Computed values

r²SCAN predicts that the potassium terbium chloride K₃TbCl₆ (P2₁/c) (remark: with a line 72% as strong at 139 cm⁻¹) has a strongest Raman line above 50 cm⁻¹ of 266 cm⁻¹.